DFT results

Formula & System & Theory & Remark & Mean bond length of O bound to 2 cations (at the polarization's positive face) [Å] & Mean Bader charge of O bound to 2 cations (at the polarization's positive face) [e] & Mean bond length of O bound to 3 cations (at the polarization's positive face) [Å] & Mean Bader charge of O bound to 3 cations (at the polarization's positive face) [e] & Mean bond length of OH bound to 2 cations (at the polarization's positive face) [Å] & Mean Bader charge of OH bound to 2 cations (at the polarization's positive face) [e] \\
\hline
slab model of the orthorhombic Pca21 Hf0.5Zr0.5O2 (101) surface (free-standing, 6 cation layers) & polar axis c, Hf and Zr in alternate planes, with 1 × (OH⁻ added on the positive face and H⁺ added on the negative face) per 37 Å² cell & r2SCAN+rVV10 & not checked against measurements & 2.03 & -1.28 & 2.17 & -1.33 & 2.21 & -0.70 \\